First-principles data

At the HSE06//r2SCAN+rVV10 level, the removal of one surface atom as HfF4(g) on F-containing amorphous HfO2 (restructured, HF uptake of 6.7 molecules nm⁻²) (1.20 nm² slab cell) (remark: not checked against measurements; a rebuilt layer, which a real surface needn't reach; an upper bound; one patch of a glass that a learned potential made) shows a removal energy (at the easiest site found, with any ligands taken from the surface) of 2.15 eV.

At the HSE06 on r2SCAN geometries level, a Zn atom (bonded to 4 O at 1.90 to 2.30 Å) in low-density a-InGaZnO4 model with ρ = 5.24 g·cm⁻³ (sample 6, generated by quenching, no defect introduced) (remark: such values missed their lab check; a learned potential made the glass) shows a quadrupole coupling C_Q of ⁶⁷Zn of 37.4 MHz.